First-principles data

Within DFT-PBEsol, AlN (wurtzite), Zn content 4.17% and Ti content 4.17% of cation sites (fully relaxed, single Al44Zn2Ti2N48 SQS) is found to have a longitudinal sound speed along c at open circuit of 10.28 km/s.